First-principles data

| Compound | Case | Method | Remark | Quadrupole coupling C_Q of ¹⁷O [MHz] | Field-gradient asymmetry η |
|---|---|---|---|---|---|
| melt-quenched amorphous InGaZnO₄ (quench rate 3 K/ps) | O atom (bonded to 2 In and 2 Zn; 3.51 Å from the defect) at an O vacancy (charge 0; the missing O was bonded to 1 In, 1 Ga and 1 Zn; nearest metals Zn at 1.5 Å, In at 1.6 Å, Ga at 2.6 Å, Ga at 3.3 Å and In at 3.7 Å) | DFT-r2SCAN | such values missed their lab check; a learned potential made the glass | 3.11 | 0.38 |